First-principles data

compound & system & method & remark & result \\
\hline
one Mo atom adsorbed on 4% biaxially tensile-strained free-standing pristine monolayer 1H-WSe2 & TS for passing through the sheet & r2SCAN+rVV10 & - & out-of-plane distance from the centre plane of the sheet 1.93 Å; atoms-in-molecules (AIM) charge on Mo 0.72 e; μ_Mo (Hirshfeld) 1.72 μB; N↑ − N↓ 2 μB; r_min(Mo–W) 2.37 Å; r_min(Mo–Se) 2.39 Å \\
single Cr atom on suspended graphene with a one-ring pore (six C atoms removed) and N substituted at its 6 rim sites & at the site where it adsorbs & r2SCAN+rVV10 & this method missed its lab check & out-of-plane distance from the centre plane of the sheet 0.00 Å \\
one Ta atom on free-standing pristine monolayer 1T-TiS2 & where it lands & r2SCAN+rVV10 & this method missed its lab check & out-of-plane distance from the centre plane of the sheet 2.23 Å \\
Ta adatom on free-standing single-layer 1H-MoS2 containing three empty S columns about one ring & TS for passing through the sheet & r2SCAN+rVV10 & - & out-of-plane distance from the centre plane of the sheet 0.53 Å; atoms-in-molecules (AIM) charge on Ta 0.82 e; μ_Ta (Hirshfeld) 0.02 μB; N↑ − N↓ 1 μB; r_min(Ta–Mo) 2.38 Å; r_min(Ta–S) 2.54 Å \\
one Ti atom on suspended graphene containing a single C vacancy & TS for passing through the sheet & r2SCAN+rVV10 & - & out-of-plane distance from the centre plane of the sheet 0.30 Å; atoms-in-molecules (AIM) charge on Ti 1.77 e; μ_Ti (Hirshfeld) 0.00 μB; N↑ − N↓ 0 μB; r_min(Ti–C) 1.83 Å; deformation energy of the sheet 3.39 eV \\
one Mn atom on a freestanding ML h-BN membrane with a double-vacancy (DV) defect & TS for passing through the sheet & r2SCAN+rVV10 & - & out-of-plane distance from the centre plane of the sheet 0.00 Å; atoms-in-molecules (AIM) charge on Mn 1.19 e; μ_Mn (Hirshfeld) 4.09 μB; N↑ − N↓ 5 μB; r_min(Mn–N) 1.86 Å; r_min(Mn–B) 2.15 Å \\
one Zr atom on free-standing graphene with a divacancy whose 4 rim atoms are replaced by O & where it lands & r2SCAN+rVV10 & this method missed its lab check & out-of-plane distance from the centre plane of the sheet 0.38 Å \\
lone Y atom on a substrate-free pristine 1H-MoS2 single layer & TS for passing through the sheet & r2SCAN+rVV10 & - & out-of-plane distance from the centre plane of the sheet 0.23 Å; atoms-in-molecules (AIM) charge on Y 1.61 e; μ_Y (Hirshfeld) 0.17 μB; N↑ − N↓ 1 μB; r_min(Y–S) 2.44 Å; r_min(Y–Mo) 2.46 Å \\
one Cs atom on a free-standing trigonal-prismatic (1H) WSe2 monolayer lacking one Se atom in the upper face and the Se atom directly beneath it & TS for passing through the sheet & r2SCAN+rVV10 & - & out-of-plane distance from the centre plane of the sheet 0.83 Å; atoms-in-molecules (AIM) charge on Cs 0.72 e; μ_Cs (Hirshfeld) 0.02 μB; N↑ − N↓ 1 μB; r_min(Cs–W) 3.40 Å; r_min(Cs–Se) 3.52 Å \\
isolated Mn atom on substrate-free 1T-PtSe2 single layer with a cross-layer Se vacancy pair on nearest-neighbour top and bottom sites & at the site where it adsorbs & r2SCAN+rVV10 & this method missed its lab check & out-of-plane distance from the centre plane of the sheet 1.27 Å \\
single W adatom on free-standing monolayer h-BN with an H-terminated six-atom ring vacancy (6 rim atoms, one H each) & TS for passing through the sheet & r2SCAN+rVV10 & the top is a crossing of two electronic states & out-of-plane distance from the centre plane of the sheet 1.75 Å; atoms-in-molecules (AIM) charge on W 0.31 e; μ_W (Hirshfeld) 3.81 μB; N↑ − N↓ 4 μB; r_min(W–H) 1.95 Å; r_min(W–B) 2.33 Å \\
single Y atom on suspended graphene with a one-ring pore (six C atoms removed) and N substituted at its 6 rim sites & at the site where it adsorbs & r2SCAN+rVV10 & this method missed its lab check & out-of-plane distance from the centre plane of the sheet 0.00 Å \\
one Zn atom on free-standing graphene with a 555-777 divacancy & at the site where it adsorbs & r2SCAN+rVV10 & this method missed its lab check & out-of-plane distance from the centre plane of the sheet 3.17 Å \\
isolated Mg atom on substrate-free 1T-ZrS2 single layer with a cross-layer S vacancy pair on nearest-neighbour top and bottom sites & TS for passing through the sheet & r2SCAN+rVV10 & - & out-of-plane distance from the centre plane of the sheet 0.19 Å; atoms-in-molecules (AIM) charge on Mg 1.49 e; r_min(Mg–S) 2.45 Å; r_min(Mg–Zr) 2.89 Å; deformation energy of the sheet 1.46 eV \\
isolated Ag atom on substrate-free 1T-ZrS2 single layer with a cross-layer S vacancy pair on nearest-neighbour top and bottom sites & TS for passing through the sheet & r2SCAN+rVV10 & - & out-of-plane distance from the centre plane of the sheet 0.09 Å; atoms-in-molecules (AIM) charge on Ag -0.43 e; μ_Ag (Hirshfeld) 0.01 μB; N↑ − N↓ 1 μB; r_min(Ag–Zr) 2.62 Å; r_min(Ag–S) 2.65 Å \\
isolated Ir atom on substrate-free 1T-HfSe2 single layer with a cross-layer Se vacancy pair on nearest-neighbour top and bottom sites & at the site where it adsorbs & r2SCAN+rVV10 & this method missed its lab check & out-of-plane distance from the centre plane of the sheet 1.47 Å \\
one Hf atom adsorbed on free-standing monolayer graphene with a pentagon-heptagon grain boundary of tilt angle 21.8° & at the site where it adsorbs & r2SCAN+rVV10 & this method missed its lab check & out-of-plane distance from the centre plane of the sheet 1.56 Å \\
one Fe atom on defect-free freestanding single-layer 1T-PtSe2 & at the site where it adsorbs & r2SCAN+rVV10 & this method missed its lab check & out-of-plane distance from the centre plane of the sheet 2.69 Å \\
one Sn atom on suspended single-layer 1H-MoS2 containing one Mo vacancy & in its most strongly bound position & r2SCAN+rVV10 & - & out-of-plane distance from the centre plane of the sheet 0.00 Å; atoms-in-molecules (AIM) charge on Sn 1.61 e; r_min(Sn–S) 2.51 Å; r_min(Sn–Mo) 3.25 Å \\
one Al atom on free-standing graphene with a divacancy & at its deepest site & r2SCAN+rVV10 & - & out-of-plane distance from the centre plane of the sheet 0.01 Å; atoms-in-molecules (AIM) charge on Al 2.37 e; r_min(Al–C) 1.95 Å \\
one Ga atom on free-standing pristine monolayer 1T-HfSe2 & where it lands & r2SCAN+rVV10 & this method missed its lab check & out-of-plane distance from the centre plane of the sheet 3.30 Å \\
single Mo atom on defective monolayer h-BN (free-standing, single B vacancy) & at the site where it adsorbs & r2SCAN+rVV10 & this method missed its lab check & out-of-plane distance from the centre plane of the sheet 1.34 Å \\
one Ne atom on free-standing monolayer 1H-MoS2 with one Mo vacancy & at the transition state for passing through & r2SCAN+rVV10 & - & out-of-plane distance from the sheet's midplane 1.58 Å; distance to the centre of the defect measured parallel to the sheet 0.00 Å; partial charge on Ne (Bader) -0.06 e; minimum guest-to-sheet neon–sulfur distance r_min 2.43 Å; mean outward in-plane relaxation of the nearest atoms around the opening, away from the guest 0.52 Å; displacement of the most displaced sheet atom 0.58 Å \\
one Re atom on suspended single-layer 1H-WS2 containing one W vacancy & at the site where it adsorbs & r2SCAN+rVV10 & this method missed its lab check & out-of-plane distance from the centre plane of the sheet 0.00 Å \\